Computed values

crystal; space group; method; result
VFeP; Pnma; r2SCAN; "crystallographic density D_x 6.77 g cm⁻³; signed distance to the hull of all other phases (positive above) -77 meV per atom; cohesive energy (E_coh) 4.95 eV/atom; total DOS at the Fermi energy 0.23 per eV per atom"
CuAu-ordered GaAlAs2; P-4m2; r2SCAN; "crystallographic density D_x 4.48 g cm⁻³; signed distance to the hull of all other phases (positive above) 4 meV per atom; cohesive energy (E_coh) 3.58 eV/atom"